Simulation summary

LAK predicts that Si on Hf's site in a stack of monoclinic HfO2(010) between TiN(001) electrodes with 7.5 more O per nm² (3.4 Å from the electrode's outer plane at interface 1, in the monoclinic HfO2, at a site bonded to 7 O, 9.4×10¹³ per cm²) (remark: one site in one model; the defect moves or rebonds away from this site; includes a wider rearrangement of the stack; not checked against measurements) has a formation energy E_f with E_F set by the electrode (Si and hcp Hf references) of 3.56 eV. RPBE//rev-vdW-DF2 gives SiCl4(ads) → SiCl3(ads) + Cl(ads) on HfSi(210) (Si termination, b < c < a setting) (remark: not checked against measurements) a ΔE of reaction with adsorbates at infinite separation of -1.84 eV. DFT-HSE06 gives an O vacancy with added 2 H near the interface of amorphous Al2O3 on amorphous InGaZn4O7 (0.2 Å into the amorphous Al2O3 from interface 1) (remark: one site in one model; a nearby site is lower; a lower state of another sort isn't counted; a lower structure may be missing; its depth differs with its charge; not checked against measurements) an E_bind(2 H) referenced to free atoms, positive for binding, q = +2 for both initial and final states of 5.50 eV and a total binding energy with respect to 2 isolated H atoms (positive = stable), Fermi level at the a-InGaZn4O7 conduction band edge of 5.50 eV. DD-PBE0 predicts that interstitial H2 in amorphous In-Ga-O (In:Ga = 2:1) (mean over sites beside voids, Fermi level at the conduction band minimum, against H2 gas) (remark: a learned potential made the glass; not checked against measurements) has a defect formation energy (DFE) for q = 0, H2 in molecular form of 0.35 eV. DFT-r2SCAN gives rock-salt YTe (Fm-3m) (r2SCAN structure) (remark: without dispersion, so weakly bound layers or chains may lie too far apart; the lattice has imaginary phonons at 295 K in one or more functionals) a ballistic-limit conductance per cross-sectional area, current crossing the (001) plane of 0.562 ×10¹⁵ S/m², a ballistic-limit conductance per cross-sectional area, current crossing the (110) plane of 0.627 ×10¹⁵ S/m² and a ballistic-limit conductance per cross-sectional area, current crossing the (111) plane of 0.656 ×10¹⁵ S/m². PBEsol at r²SCAN's lattice gives N at the O position complexed with Sr at the Hf position in ordered Hf0.5Zr0.5O2 (Pc, monoclinic) (polar orthorhombic phase, Hf and Zr in alternate (001) planes, charge 0, at a 3-fold site of O, C1 symmetry) a N–O bond length at the defect of 1.384 Å. HSE06 on r²SCAN+rVV10 geometries predicts that oxygen-deficient m-ZrO2, S.G. P21/c, 6.25% of the oxygen sublattice vacant without charge compensation (stress-free, Zr32O60 cell) (remark: not checked against measurements) has a theoretical bandgap energy (counting any defect levels) of 1.4 eV. LAK with a full core hole on r²SCAN geometries gives an O atom (neighbours Zn at 1.97 Å (which has 4 O), In at 2.12 Å (6 O), In at 2.16 Å (6 O), Zn at 2.22 Å (5 O)) in In-Zn-O in the amorphous phase (In:Zn at. ratio 1:1) (defect-free, quenched sample 2, 1 eV broadening, energy scale calibrated to ZnO's measured peak) (remark: such values missed their lab check; a learned potential made the glass) a rising-edge energy at 0.25 Mb in the O K-edge absorption spectrum of 531.76 eV, an O K-edge XAS centroid (528–548 eV) of 538.21 eV, a photon energy of the 1st of 2 absorption maxima at the oxygen K edge of 533.8 eV and an energy position of oxygen K-edge XANES peak 2 of 2 of 538.8 eV. ωB97M-V/SMD//B3LYP-D4 predicts that the aqueous cleavage of the Si-N bond of Si(NH2)F2-N(SiH3)2 (a cluster model of silicon nitride) by HF (3 further explicit waters, etchant at 1 mol/L, associative path) (remark: this method missed its lab check; ωB97M-V's Si-N barriers are far below those from measured etch rates) has a Gibbs free energy barrier at 25 °C (largest rise from the reactants or any preceding minimum) of 38.0 kJ mol⁻¹, a log10(k_Eyring/s⁻¹) per bond at 25 °C with 1 mol/L etchant of 6.1 and a base-10 logarithm of the second-order rate constant per bond in L/(mol·s) from the Eyring equation at 25 °C and infinite dilution of 6.1. r²SCAN+rVV10 gives β-Si3N4(0001) with 6.0 NH2 and 6.0 NH per nm², after adsorbing 1.3 HF per nm² (1.50 nm² cell) (remark: from a provisional projection) a bond-averaged F-Si ICOHP for added F atoms with Si coordination number 1 of -8.49 eV and a mean BO(F–Si) by ICOBI, added F bonded to 1 Si of 0.61. transition-state theory on rev-vdW-DF2//r²SCAN+rVV10 gives the reaction [CHO2]* + HfCp(NMe2)3 → NMe2* + [CHO2]Hf(C5H5)(NMe2)2 (HfCp(NMe2)3 = (cyclopentadienyl)tris(dimethylamido)hafnium) at a full inhibitor layer of HCOOH (bound by HCOOH + OH* → CHO2* + H2O; 4.1 per nm²), less one molecule per cell, on amorphous SiO2 surface bearing 4.1 OH groups per nm² (1.45 nm² cell, gas at 10 Pa) (remark: not checked against measurements; from a constrained structure, not a true saddle; one patch of a glass that a learned potential made; the separated products may be too high; the slab has a lower form; with estimated vibrations) a log10(net TOF / s⁻¹) at 150 °C, without competing reactions of -5.7, a log10(net TOF / s⁻¹) at 250 °C, without competing reactions of -5.6 and a log10(net TOF / s⁻¹) at 350 °C, without competing reactions of -5.5. PBEsol ΔSCF on r²SCAN geometries gives F at the O position complexed with a H interstitial in alpha-Al2O3 (R-3c, rhombohedral) (charge 0, atom: F with 3 Al at 1.76 to 2.16 Å and 1 O at 2.25 Å, part of the defect) (remark: such values missed their lab check, which had only other elements) a F 1s core-level shift with respect to F_O in the +1 charge state of -2.47 eV.